Calculated properties

crystal; symmetry; case; functional; remark; result
demicheleite-(Br) (BiBrS); No. 62; +3.6% biaxial strain in the (010) plane, other dimensions held; rev-vdW-DF2; -; "energy relative to the unstrained structure 8.345 meV/atom; average in-plane normal stress (+ tensile, − compressive) 1.271 GPa"
FO₄SeTl₃; No. 140; -1.2% uniaxial strain along [001]; CHGNet 0.3.0 (machine-learned potential); -; atomic volume 20.2 Å³ per atom
C₂N₂Se₃; No. 62; at 3 GPa; rVV10; doubtful; reciprocal of the direction-averaged inverse hole effective mass 1.027 m_0
Hg₂Pb₂Se₅Zn; No. 119; on the lattice of Cd2Hg2ZnSe5; HSE06; -; computed smallest direct gap 1.320 eV